Calculated properties

At the r2SCAN+rVV10 level, non-crystalline Ge$_{0.43}$As$_{0.17}$Se$_{0.4}$ (remark: a learned potential made the glass; this method failed its lab check; its conductivities tend to be low) shows a κ$_{AF}$(300 K) of 0.194 W/(m·K) and a thermal diffusivity at 300 K of 0.132 mm²/s.

According to r2SCAN+rVV10, non-crystalline Si-N (40 at.% N, balance Si, 2.742 g/cm3) (remark: a learned potential made the glass; this method failed its lab check; its conductivities tend to be low) has a κ$_{AF}$(300 K) of 1.06 W/(m·K) and a thermal diffusivity at 300 K of 0.549 mm²/s.